First-principles data

r2SCAN+SOC gives Al2CCaFe2 in P4/mmm a Fe orbital moment for magnetization along [110] of 0.040 Bohr magnetons and a Fe orbital moment for magnetization along [1 −1 0] of 0.045 Bohr magnetons.
r2SCAN+SOC gives Ruddlesden-Popper dicalcium manganate in I41/acd a magnetic anisotropy energy density of 0.086 MJ/m³ and a magnetic anisotropy energy (MAE) of 0.043 meV per magnetic atom.